Simulation summary

PbCdSnTe3 (Imm2), (100) surface, 4.4 Å film by vdW-DF2 -> EA 4.11 eV
Hf$_{2}$Zr$_{3}$S$_{7}$Se$_{3}$, Sn dopant on a Hf site (Sn$_{\mathrm{Hf}}$) (next to 2 S and 4 Se) in a sheet, 1 of 4 replaced by TASK -> EA 5.20 eV
CaAgBi (P63mc), (10-10) surface, 12.5 Å film by PBEsol -> EA 4.08 eV
IrAsTe, slab cut parallel to the (010) plane, roughly 12 Å in thickness, outermost Te sites occupied by Se by optB88-vdW -> EA 4.71 eV
Hf$_{2}$ZrS$_{3}$Se$_{3}$ (P31m), two-dimensional crystal, 3 monolayers by r²SCAN (remark: doubtful) -> EA 5.19 eV
pyrite-type SiN$_{2}$ (001) surface, d$_{slab}$ = 4.4 Å by HSE06 -> EA 2.08 eV
MgZn$_{4}$S$_{3}$Te$_{2}$ (11$\bar{2}$0) surface (R3m), d$_{slab}$ = 8.0 Å by r²SCAN -> EA 3.29 eV
HfTi$_{2}$SiO$_{8}$ (010) surface (Cmm2), d$_{slab}$ = 9.7 Å by LDA -> EA 6.09 eV
In$_{2}$Ga$_{6}$Se$_{7}$S (Cm), two-dimensional crystal, 2 monolayers by PBEsol+D3(BJ) (remark: doubtful) -> EA 3.93 eV
Li$_{2}$RaSiS$_{4}$ (100) surface (I$\bar{4}$2m), d$_{slab}$ = 16.5 Å by N12 -> EA 2.78 eV
Zn$_{2}$PAt (110) surface (I$\bar{4}$2d), d$_{slab}$ = 8.5 Å by PBEsol -> EA 3.64 eV
SnSe$_{2}$ (R$\bar{3}$m), two-dimensional crystal, 2 monolayers by LDA -> EA 5.67 eV [expt.: SnSe2 (P-3m1): electron affinity 5.18 eV (n-type)]
SrSiV2O8 (P-3), (10-10) surface, 13.8 Å film by WC -> EA 5.53 eV
Li$_{2}$PdBr$_{6}$ (P$\bar{3}$1m), two-dimensional crystal, 3 monolayers by HSE06+D3 -> EA 5.61 eV
K$_{2}$AgAuS$_{2}$ (010) surface (C2/m), d$_{slab}$ = 6.3 Å by TM -> EA 2.61 eV
Si$_{2}$CGe (100) surface (Fmm2), d$_{slab}$ = 3.5 Å by r²SCAN -> EA 4.53 eV